First-principles data

1. kyanite (Al₂SiO₅): G₀W₀@r²SCAN, before the exciton calculated Eg (G0W0, no excitonic correction) 9.33 eV